formula	space group	case	experiment	functional	remark	result
TaNbS5	I4mm, #107	-	-	DFT-PBEsol	-	average volume per atom 33.6 Å³/atom
CsY2CAs	P4mm, #99	-	-	revTPSS	-	calculated minimum direct energy gap 0.484 eV
Au2SnS3	Cc, #9	-	-	DFT-PBEsol	doubtful: it includes the strain energy of another functional's geometry	heat of formation -0.13 eV atom⁻¹
indium(III) fluoride	Fm-3m, #225	with the lattice vectors of BiF3	-	DFT-PBEsol	-	DOS within ~0.2 eV of EF 0.049 states/eV per atom
Mg2GaVP4	I-4, #82	biaxially strained by +1% in the (100) plane	-	DFT-PBEsol	-	strain energy 0.773 meV/atom; average in-plane stress (σxx + σyy)/2 (tensile > 0) 0.580 GPa
Cu2InAlO4	C2/m, #12	-	-	DFT-PBE	doubtful	hole eff. mass (directional harmonic avg.) 2.985 mₑ
tetragonal BaTiO3	P4mm	+3% biaxial strain in the (110) plane, other dimensions held	-	rigid-ion Morse (force field)	doubtful	strain energy 26.44 meV/atom; average in-plane stress (σxx + σyy)/2 (tensile > 0) 10.23 GPa
TaWMo2P4	P3m1	-	-	r2SCAN+rVV10	doubtful: it includes the strain energy of another functional's geometry	heat of formation 0.06 eV atom⁻¹
CaMgCl4	P4/mmm, #123	-	-	DFT-PBEsol	-	crystal density 2.539 g cm⁻³; mean distance to the closest neighbouring atom 2.773 Å; lattice parameter a 4.558 Å; c 6.490 Å; Cl-site bond length averaged over the 10 nearest neighbours 3.058 Å
potassium tetrafluorocuprate(II)	I4/mmm, #139	-	density 3.29 g/cm³, a = 4.155, c = 12.74 Å (K2MgF4 type)	DFT-PBEsol	not the ground state	crystal density 3.436 g cm⁻³; mean distance to the closest neighbouring atom 2.171 Å; lattice parameter a 4.048 Å; c 12.84 Å; Cu-site bond length averaged over the 6 nearest neighbours 2.008 Å
hafnium zirconate	P-4m2, #115	-	-	DFT (r2SCAN)	-	calculated band gap 4.83 eV
Mg2PCl	R3m, #160	biaxially strained by +2.4% in the (0001) plane	-	HSE06@PBE	-	calculated minimum direct energy gap 1.034 eV
PtGe	P-3m1	-	-	DFT (LDA)	-	DOS within ~0.2 eV of EF 0.375 states/eV per atom
SrCaSi	Pnma, #62	biaxially strained by +2% in the (001) plane	-	HSE06@PBE	-	calculated minimum direct energy gap 0.947 eV
Mg4NSbCl2	I-4m2	-	-	AM05	-	average volume per atom 19.9 Å³/atom
BiAsO4	I-4	-	-	DFT-PBEsol	-	min. optical phonon freq. at Γ (imag. as negative) 49.37 cm-1